DFT results

Calculations on the Si_B–V_B center in BN in F-43m (charge 0, spin 1, about Cs symmetry, nucleus: B with 4 N at 1.53 to 1.58 Å, 1.53 Å from the atom with the most spin, mean of 2 alike) with HSE (remark: in a test radical the isotropic part was over 25% off the all-electron value) yield an isotropic ¹¹B hyperfine coupling a of -9.76 MHz and an axial ¹¹B hyperfine coupling b (A∥ = a + 2b) of 1.57 MHz.